First-principles data

half-monolayer (2×1) phase of O in triply coordinated sites on Mo(110), surface Mo atom (bonded to 2 O and 10 Mo, and to C of the adsorbate; 1.1 Å below the adsorbate-free surface's top heavy atom) beside intact adsorbed (benzene)(1,3-cyclohexadiene)ruthenium, coverage = 0.89/nm2 / PBEsol ΔSCF on r2SCAN+rVV10 geometries (remark: its lab check passed, but had no case like this; partly dissociated, with a bond stretched by over 18%; at best metastable, as a reacted form is lower) / EB(Mo 3d5/2) (EF = 0, calibrated to one experimental line) 228.31 eV / Mo 3d5/2 core-level shift with respect to the substrate line 0.41 eV